a-SiO2 with a surface OH coverage of 4.1 per nm², reaction O-H* + HfCpCl3 → O-HfCl3* + CpH (HfCpCl3 = trichloro(cyclopentadienyl)hafnium), 10 Pa gas pressure, 1.45 nm² cell; transition-state theory on r²SCAN+rVV10 (remark: this method missed its lab check on sticking probabilities; includes a surface proton's move; one patch of a glass that a learned potential made; the adsorbed and transition states count from slightly different forms of the surface; the reference surface relaxed to a lower form; the slab has a lower form; with estimated vibrations); log10 of the net rate per site in s⁻¹, ignoring competing reactions (150 °C): -2.3; log10 of the net rate per site in s⁻¹, ignoring competing reactions (250 °C): -2.4; log10 of the net rate per site in s⁻¹, ignoring competing reactions (350 °C): -2.4; log10 of the net rate per site in s⁻¹, ignoring competing reactions (450 °C): -2.4
bare W(110), reaction Ru(EtCp)2 → C14H17Ru* + H* (by C-H scission; Ru(EtCp)2 = bis(ethylcyclopentadienyl)ruthenium) at a full inhibitor layer of butanal (bound by butanal → C4H7O* + ½ H2; 4.0 per nm²), 1.48 nm² cell, gas at 10 Pa; transition-state theory on r²SCAN+rVV10 (remark: not checked against measurements; assumes that the H is carried off; with estimated vibrations); log10 of the net rate per site in s⁻¹, ignoring competing reactions (150 °C): -16.4; log10 of the net rate per site in s⁻¹, ignoring competing reactions (250 °C): -13.6; log10 of the net rate per site in s⁻¹, ignoring competing reactions (350 °C): -11.7
a-HfO2 with a surface OH coverage of 6.7 per nm², reaction O-H* + HfCp2Me2 → O-Hf(C5H5)Me2* + CpH (HfCp2Me2 = bis(cyclopentadienyl)dimethylhafnium) at a full inhibitor layer of (dimethylamino)trimethylsilane (bound by SiMe3(NMe2) + H* → SiC3H9* + C2H7N; 2.5 per nm²), less one molecule per cell,, 10 Pa gas pressure, 1.19 nm² cell; transition-state theory on HSE06-D3(BJ)//r²SCAN+rVV10 (remark: not checked against measurements; from a constrained structure, not a true saddle; one patch of a glass that a learned potential made; with estimated vibrations); log10 of the net rate per site in s⁻¹, ignoring competing reactions (150 °C): -19.0; log10 of the net rate per site in s⁻¹, ignoring competing reactions (250 °C): -15.5; log10 of the net rate per site in s⁻¹, ignoring competing reactions (350 °C): -13.5
clean (100) surface of TiN, reaction HfCl4 → HfCl3* + Cl* at a full inhibitor layer of butanethiol (bound by BuSH → C4H9S* + ½ H2; 5.6 per nm²), 10 Pa gas pressure, 1.78 nm² cell; transition-state theory on optB88-vdW//r²SCAN+rVV10 (remark: not checked against measurements; from a constrained structure, not a true saddle; other bonds change too; the inhibitors move aside, over an unknown barrier; the reference layer relaxed to a lower form; the top may be a constrained point on the way into the layer; with estimated vibrations); log10 of the net rate per site in s⁻¹, ignoring competing reactions (150 °C): -28.3; log10 of the net rate per site in s⁻¹, ignoring competing reactions (250 °C): -23.1; log10 of the net rate per site in s⁻¹, ignoring competing reactions (350 °C): -19.8
amorphous Si3N4 with 4.3 NH2 and 4.3 NH per 100 Å² of surface, reaction N-H* + HfCp2Cl2 → N-Hf(C5H5)Cl2* + CpH (HfCp2Cl2 = dichlorobis(cyclopentadienyl)hafnium), 10 Pa gas pressure, 1.16 nm² cell; transition-state theory on HSE06-D3(BJ)//r²SCAN+rVV10 (remark: r2SCAN+rVV10 missed its lab check on sticking probabilities; a higher saddle may lie on the way; its edge-sharing tetrahedra may be unusually reactive; one patch of a glass that a learned potential made; the adsorbed and transition states count from slightly different forms of the surface; the slab has a lower form; with estimated vibrations); log10 of the net rate per site in s⁻¹, ignoring competing reactions (150 °C): -9.9; log10 of the net rate per site in s⁻¹, ignoring competing reactions (250 °C): -8.5; log10 of the net rate per site in s⁻¹, ignoring competing reactions (350 °C): -7.5; log10 of the net rate per site in s⁻¹, ignoring competing reactions (450 °C): -6.8
a-Al2O3 with a surface OH coverage of 7.2 per nm², reaction O-H* + MoCl5 → O-MoCl4* + HCl at a full inhibitor layer of iodoethane (bound by EtI + H* → C2H5* + HI; 4.5 per nm²), 10 Pa gas pressure, 1.11 nm² cell; transition-state theory on r²SCAN+rVV10 (remark: not checked against measurements; from a constrained structure, not a true saddle; one patch of a glass that a learned potential made; the slab has a lower form; with estimated vibrations); log10 of the net rate per site in s⁻¹, ignoring competing reactions (250 °C): -5.9; log10 of the net rate per site in s⁻¹, ignoring competing reactions (400 °C): -5.1; log10 of the net rate per site in s⁻¹, ignoring competing reactions (550 °C): -4.6
bare Ru(0001) surface, reaction Ru(tmm)(CO)3 → Ru(tmm)(CO)2* + CO* (Ru(tmm)(CO)3 = tricarbonyl(trimethylenemethane)ruthenium) at a full inhibitor layer of trimethylamine (bound by NMe3 → C3H8N* + ½ H2; 3.2 per nm²), 10 Pa gas pressure, 1.57 nm² cell; transition-state theory on optB88-vdW//r²SCAN+rVV10 (remark: not checked against measurements; from a constrained structure, not a true saddle; other bonds change too; the inhibitors move aside, over an unknown barrier; the top may be a constrained point on the way into the layer; with estimated vibrations); log10 of the net rate per site in s⁻¹, ignoring competing reactions (150 °C): -9.0; log10 of the net rate per site in s⁻¹, ignoring competing reactions (250 °C): -7.5; log10 of the net rate per site in s⁻¹, ignoring competing reactions (350 °C): -6.4
bare Cu(111) surface, reaction RuO4 → RuO3* + O* at a full inhibitor layer of pivalic acid (bound by tBuCOOH → C5H9O2* + ½ H2; 3.4 per nm²), 10 Pa gas pressure, 1.48 nm² cell; transition-state theory on optB88-vdW//r²SCAN+rVV10 (remark: not checked against measurements; from a constrained structure, not a true saddle; the inhibitors move aside, over an unknown barrier; the product can fall back, so it assumes a further step that takes 1 s; with estimated vibrations); log10 of the net rate per site in s⁻¹, ignoring competing reactions (150 °C): -6.6; log10 of the net rate per site in s⁻¹, ignoring competing reactions (250 °C): -5.2; log10 of the net rate per site in s⁻¹, ignoring competing reactions (350 °C): -4.3
a-Ta2O5 with a surface OH coverage of 4.7 per nm², reaction O-H* + MoCl5 → O-MoCl4* + HCl at a full inhibitor layer of (dimethylamino)trimethylsilane (bound by SiMe3(NMe2) + H* → SiC3H9* + C2H7N; 3.9 per nm²), 10 Pa gas pressure, 1.27 nm² cell; transition-state theory on optB88-vdW//r²SCAN+rVV10 (remark: not checked against measurements; a surface atom is drawn up, over an unknown barrier; from a constrained structure, not a true saddle; one patch of a glass that a learned potential made; the final products' energy is unknown; the slab has a lower form; with estimated vibrations); log10 of the net rate per site in s⁻¹, ignoring competing reactions (250 °C): -34.7; log10 of the net rate per site in s⁻¹, ignoring competing reactions (400 °C): -27.1; log10 of the net rate per site in s⁻¹, ignoring competing reactions (550 °C): -22.2
hydroxylated monoclinic ZrO2(-111), with 4.5 bridging OH per nm², reaction Ru(chd)(CO)3 → Ru(chd)(CO)2* + CO (Ru(chd)(CO)3 = tricarbonyl(1,3-cyclohexadiene)ruthenium), 1.33 nm² cell, gas at 10 Pa; transition-state theory on rev-vdW-DF2//r²SCAN+rVV10 (remark: this method missed its lab check on sticking probabilities); log10 of the net rate per site in s⁻¹, ignoring competing reactions (150 °C): -10.2; log10 of the net rate per site in s⁻¹, ignoring competing reactions (250 °C): -8.6; log10 of the net rate per site in s⁻¹, ignoring competing reactions (350 °C): -7.4; log10 of the net rate per site in s⁻¹, ignoring competing reactions (450 °C): -6.6
bare TiSi2(001) in the C54 phase, reaction Mo(MeCp)(CO)2(NO) → O* + C8H7MoNO2* (Mo(MeCp)(CO)2(NO) = dicarbonyl(methylcyclopentadienyl)(nitrosyl)molybdenum), 10 Pa gas pressure, 1.57 nm² cell; transition-state theory on optB88-vdW//r²SCAN+rVV10 (remark: r2SCAN+rVV10 missed its lab check on sticking probabilities; other bonds change too; the adsorbed molecule has a nearly broken bond; the slab has a lower form); log10 of the net rate per site in s⁻¹, ignoring competing reactions (150 °C): 4.2; log10 of the net rate per site in s⁻¹, ignoring competing reactions (250 °C): 4.2; log10 of the net rate per site in s⁻¹, ignoring competing reactions (350 °C): 4.1; log10 of the net rate per site in s⁻¹, ignoring competing reactions (450 °C): 4.1
a-Si2N2O surface with 1.7 NH2 nm⁻², 3.4 OH nm⁻² and 3.4 NH nm⁻², reaction N-H* + SiH3Me → N-SiH2Me* + H2 (SiH3Me = methylsilane), 10 Pa gas pressure, 1.18 nm² cell; transition-state theory on optB88-vdW//r²SCAN+rVV10 (remark: r2SCAN+rVV10 missed its lab check on sticking probabilities; its edge-sharing tetrahedra may be unusually reactive; one patch of a glass that a learned potential made; the slab has a lower form; with estimated vibrations); log10 of the net rate per site in s⁻¹, ignoring competing reactions (150 °C): -12.5; log10 of the net rate per site in s⁻¹, ignoring competing reactions (250 °C): -10.1; log10 of the net rate per site in s⁻¹, ignoring competing reactions (350 °C): -8.4; log10 of the net rate per site in s⁻¹, ignoring competing reactions (450 °C): -7.2